DFT results

[GFN1-xTB (tight binding)] molybdenum diselenide (MoSe2), free-standing 2D crystal: mean electron mass = 0.59 m_e